Calculated properties

[BEEF-vdW] CoNiGe, (10-10) film, about 11 Å thick (on the ordered crystal's own axes), with Ir for the outermost Co (remark: doubtful): magnetic moment = 0.02 μB per atom
[HSE06+D3(BJ)] Hf2VS4Se2 (space group C2/m, No. 12), freestanding sheet, 1 layer: magnetic moment = 0.11 μB per atom
[HISS] Mn2Co3Al (space group Cmmm, No. 65), (010) face, 11.9 Å film: magnetic moment = 1.98 μB per atom
[r²SCAN] Pt6Ni5Al (space group C2/m, No. 12): magnetic moment = 0.48 μB per atom
[PBEsol] MnFe4Co (space group P3m1), (11-20) surface, 7.3 Å film (remark: doubtful): magnetic moment = 0.97 μB per atom
[PBEsol] Fe2Pt3 (space group Fdd2, No. 43), (010) face, 9.7 Å film (remark: doubtful: the cells may differ in a second way, such as a distortion that only some of them made, so their differences needn't come from the stated change): magnetic moment = 1.45 μB per atom
[r²SCAN] SrCuNiF6 (space group C2, No. 5), (100) face, 5.4 Å film (remark: doubtful: two programs disagree under PBEsol): magnetic moment = 0.33 μB per atom
[PBEsol] NdAgSn (space group P63mc, No. 186): magnetic moment = 1.08 μB per atom